Computed values

Calculations on Zr2ScP (space group Cmcm) with DFT (r2SCAN) yield a formation enthalpy of -0.89 eV/atom.
Calculations on RuNb3B7 (space group Cmcm) with DFT (r2SCAN) yield a formation enthalpy of -0.61 eV/atom.
With DFT (r2SCAN), we obtain for Pt4Pd3V2 (space group C2/m) a formation enthalpy of -0.41 eV/atom.
With DFT (r2SCAN), we obtain for GaRuCu2 (space group P4/mmm) a formation enthalpy of -0.11 eV/atom.
With r²SCAN+U, we obtain for RuPuRbO6 (space group Imma) a formation enthalpy of -1.95 eV/atom.
With DFT (r2SCAN), we obtain for Al2Ga2Y (space group I4/mmm) a formation enthalpy of -0.44 eV/atom.
With r²SCAN+rVV10, we obtain for CuN2F2 (space group C2/m) a formation enthalpy of -1.06 eV/atom.
Calculations on CoY2Ge2 (space group C2/m) with DFT (r2SCAN) yield a formation enthalpy of -0.77 eV/atom.
With DFT (r2SCAN), we obtain for Ni8SbP2 (space group C2/m) a formation enthalpy of -0.33 eV/atom.
With r²SCAN+U, we obtain for WCs3F6 (space group P4/mnc) a formation enthalpy of -2.87 eV/atom.
Calculations on Al2Cu2PdNiTi2 (space group P-4m2) with DFT (r2SCAN) yield a formation enthalpy of -0.53 eV/atom.
Calculations on YB3O6 (space group Ibam) with DFT (r2SCAN) yield a formation enthalpy of -2.97 eV/atom.